Simulation summary

Compound, Space group, System, Functional, Remark, Calculated electronic band gap [eV]
Sc-V-Ru compound Sc3VRu4, "P4/mmm, no. 123", -, DFT-r2SCAN, -, 0.00
Al2In3P4As (100) surface, "Imm2, no. 44", 8.1 Å film, HSE12, -, 2.16
CaTiIrGa, F-43m, -, DFT-PBEsol, -, 0.71
magnesium hafnium oxide MgHf2O5, "Cmcm, no. 63", -, DFT-HSE06, -, 6.56
Ta-W compound Ta2W, "P-3m1, no. 164", "(0001) facet, 8.5 Å film", DFT-r2SCAN, -, 0.00
Ga2Cs2As2O (110) surface, "C2/m, no. 12", 3.8 Å film, DFT-HSE06, -, 2.00
Ba4SiGe, "R-3m, no. 166", -, DFT-r2SCAN, -, 0.17
CrPd4, I4/m, "(001) surface, 5.8 Å film", DFT-HSE06, not the ground state, 0.00
Pt2Cu, Cmcm, "(010) surface, 11.5 Å film", DFT-HSE06, -, 0.00
Ca-Mg-Cu compound CaMg2Cu4, "I4/mmm, no. 139", "(100) facet, 9.9 Å film", SG4, -, 0.00
Pd-Cu compound Pd3Cu7, "C2/m, no. 12", "(100) facet, 12.9 Å film", HISS, -, 0.00
copper cadmium hafnium sulfide Cu2CdHfS4, "Fmm2, no. 42", -, DFT-HSE06, -, 2.39
tungsten molybdenum chromium carbide WMoCrC3, "P3m1, no. 156", "(11-20) facet, 5.7 Å film", DFT-HSE06, -, 0.00
strontium magnesium oxide SrMg2O3, "Immm, no. 71", "(100) facet, 10.0 Å film", HISS+SOC, -, 4.24
Mo3S2Se3Te, "Cm, no. 8", -, r2SCAN+D3(BJ), -, 0.89
Sc5ZrSb6, C2/m, -, DFT-HSE06, -, 0.00
Ag2TeS (110) surface, "Cmc2_1, no. 36", 4.1 Å film, optB86b-vdW, -, 1.56
Mg2TaPt3, P4/mmm, "(101) surface, 11.1 Å film", HISS, -, 0.00
Y-Ru-Ir compound Y4RuIr2, "R-3m, no. 166", "(0001) facet, 15.5 Å film", r2SCAN+D3(BJ), -, 0.00
cesium iron antimonide CsFe2Sb2, "I4/mmm, no. 139", -, PBEsol+DMFT, -, 0.00
titanium vanadium carbide Ti2V3C4, "C2/m, no. 12", -, HISS, -, 0.00
ScNaAs2O7, "C2, no. 5", -, MS2, -, 4.38
strontium manganese carbide SrMn2C2, "I4/mmm, no. 139", -, optB88-vdW, -, 0.00
Cs-Na-Bi compound CsNa5Bi2, "P3m1, no. 156", "(11-20) facet, 13.6 Å film", DFT-HSE06, -, 0.24
Ca-Mg-Rh compound Ca2MgRh2, "C2/m, no. 12", -, optB88-vdW+SOC, -, 0.00
Mg-Sc-Co compound MgSc2Co, "P4/mmm, no. 123", -, DFT-HSE06, -, 0.00
La-Ir-In compound LaIr2In2, "I4/mmm, no. 139", -, DFT-HSE06, -, 0.00
ruthenium niobium oxide RuNbO4, "P-42_1m, no. 113", "(100) facet, 4.8 Å film", DFT-r2SCAN, -, 0.00
Hf4GeSi (101) surface, "P4/mcc, no. 124", 6.1 Å film, DFT-HSE06, -, 0.00
NiPbF6, R-3, -, DFT-HSE06, -, 3.29
Mg-Ti-Ir-Ga compound MgTiIrGa, "F-43m, no. 216", "(110) facet, 19.7 Å film", DFT-HSE06, -, 0.00
scandium aluminum germanide ScAlGe, "Cmcm, no. 63", -, sX-LDA, -, 0.00